With PBE+D3(BJ), we obtain for trigonal ordered WSe0.5Te1.5 (space group No. 164) (under 4 GPa) an atomic volume of 21.5 Å³/atom.